Calculated properties

crystal  case  theory  remark  binding energy to a neighbouring W vacancy (positive if they attract) [eV]  barrier to hop into a neighbouring W vacancy [eV]  activation energy of the vacancy hop relative to W's own (barrier difference less binding) [eV]
amorphous WSi2 with one W atom replaced by Rh  average over sites  r2SCAN  not checked against measurements; a learned potential made the glass; sites were chosen for an easy hop of the host's atom  0.41  1.74  -1.02